DFT results

compound  system  functional  effective coordination number around O  d_mean(O), bond length [angstrom]
polar orthorhombic (Pca21) Hf0.5Zr0.5O2 with Y on 6.25% of the cation sites and compensating vacancies on 1.56% of the O sites  clamped to the polar phase's (111) plane at -2% biaxial strain, in its own lowest orientation, one quasi-random Hf15Zr15Y2O63 cell  r²SCAN+rVV10  3.4  2.127